## ScNb₄C₄ (C2/m)
r²SCAN results
compression modulus: 227 GPa